Simulation summary

[r2SCAN+D3(BJ)] InB2N2Sb (P3m1), at 3 GPa: lattice parameter along the a axis = 2.774 Å, lattice parameter c = 10.56 Å, density = 6.755 g cm⁻³, average nearest-neighbor distance = 1.864 Å, shortest N–X distance (X in the first shell) = 1.609 Å, largest N–ligand distance in the first coordination shell = 1.660 Å
[PBE] NiSm₂B₂C₂ (Ibam): lattice parameter along the a axis = 7.668 Å, lattice parameter b = 10.44 Å, lattice parameter c = 5.145 Å
[PBEsol] MnCaSSe (Cm), [100] axis strained uniaxially by -0.8%: lattice parameter along the a axis = 6.714 Å, lattice parameter b = 3.888 Å, lattice parameter c = 6.681 Å, density = 4.171 g cm⁻³, average nearest-neighbor distance = 2.667 Å, shortest Se–X distance (X in the first shell) = 2.675 Å
[PBE] B2PN, sheet, -1.6% uniaxial strain along a shortest lattice vector: lattice parameter along the a axis = 2.788 Å, lattice parameter b = 5.074 Å, average nearest-neighbor distance = 1.557 Å, thickness between the outermost atoms = 0.000 Å, shortest N–X distance (X in the first shell) = 1.458 Å, largest N–ligand distance in the first coordination shell = 1.537 Å